Computed values

Calculations on the reaction O-H* + Hf(NEtMe)4 → O-Hf(NEtMe)3* + HNEtMe (Hf(NEtMe)4 = tetrakis(ethylmethylamido)hafnium) at a full inhibitor layer of acetic acid (bound by AcOH + OH* → C2H3O2* + H2O; 3.4 per nm²) on amorphous SiO$_{2}$ with 4.1 OH per 100 Å² of surface (A = 1.45 nm² per cell) with ωB97M-V//r2SCAN+rVV10 (remark: not checked against measurements; from a constrained structure, not a true saddle; one patch of a glass that a learned potential made; the slab has a lower form) yield a transition-state energy (relative to the separated reactants) of -0.52 eV and an activation barrier (from the adsorbed state) of 0.56 eV.
Calculations on the reaction [C4H7O2]* + Mo(CO)6 → [C4H7O2]Mo(CO)5* + CO at a full inhibitor layer of butanoic acid (bound by nPrCOOH + NH2* → C4H7O2* + NH3; 4.3 per nm²), less one molecule per cell, on amorphous Si3N4 with 4.3 NH2 and 4.3 NH per nm² (1.16 nm² cell) with HSE06-D3(BJ)//r2SCAN+rVV10 (remark: not checked against measurements; its edge-sharing tetrahedra may be unusually reactive; one patch of a glass that a learned potential made; the slab has a lower form) yield a transition-state energy (relative to the separated reactants) of 0.79 eV, an activation barrier (from the adsorbed state) of 1.45 eV, a reaction energy (from the separated reactants to the adsorbed products) of 0.47 eV and a reaction energy (from the separated reactants to the separated products) of 0.53 eV.